Task: estimate the LDA result for In₈Ga₄Sb₉P₃ in Fmm2 (remark: doubtful: it includes the strain energy of another functional's geometry).
Answer: enthalpy of mixing ΔH_mix from the P4̄m2 end members In₂GaP₃ and In₂GaSb₃ 21.14 meV/atom